DFT (PBEsol) gives ordered CrRuFeIn0.5Ga0.5 [P-4m2] (1/1 SL) a theoretical density of 9.674 g/cm³, an average nearest-neighbour interatomic distance of 2.536 angstrom, a unit-cell parameter a of 4.160 angstrom, a lattice parameter c of 5.975 angstrom, an average nearest-neighbor distance around Ga (CN = 8) of 2.512 angstrom and an average nearest-neighbor distance around In (CN = 8) of 2.611 angstrom. DFT (r2SCAN) predicts that ordered AgZnIn0.5Ga0.5 [Pm] has a theoretical VBM–CBM gap of 0.00 eV. vdW-DF2 gives Cu2 Ta5 V5 [Pmmm] (1/1 SL) (remark: doubtful: it includes the strain energy of another functional's geometry) a ΔEf of 0.18 eV/atom. DFT (PBEsol) predicts that C3 Mg1 Zn1 [P2/m] (1/1 SL) has an atomic volume of 12.1 Å^3/atom. HSE06+D3(BJ) gives SmBiO2Br2 [P4mm] (1 + 1 superlattice) (remark: doubtful) a theoretical VBM–CBM gap of 2.41 eV. WC predicts that orthorhombic ruthenium diboride has a N(E) within ~0.4 eV of EF of 0.253 states/eV per atom. hybrid DFT (HSE06) predicts that simple hexagonal elemental tin has a N(E) within ~0.4 eV of EF of 0.419 states/eV per atom. hybrid DFT (HSE06) gives Br3 I3 Rb2 Zr1 [R-3m] (2/2 SL) a theoretical VBM–CBM gap of 2.98 eV.